Calculated properties

DFT-PBE run on Si, sheet finished: average in-plane Young's modulus of the sheet = 70.31 N/m
PBE+D3(BJ) run on W2MoS6 (Cm, monoclinic), atomically thin sheet, 1 monolayer finished: electron affinity (EA) = 3.94 eV
DFT-PBE run on rock-salt MgO finished: heat of formation = -2.73 eV atom⁻¹; vs experimental value: formation enthalpy -601.7 kJ/mol, or -3.1181 eV/atom (periclase, 298 K, coarse crystals)
PET-OMAD-S (machine-learned potential) run on ordered Ga0.2Al0.8P (R3m, rhombohedral) finished: G_VRH = 43.19 GPa, VRH Young's modulus = 110.2 GPa, elastic constant C11 = 148.3 GPa, elastic constant C12 = 53.34 GPa, elastic constant C13 = 44.18 GPa, elastic constant C33 = 157.1 GPa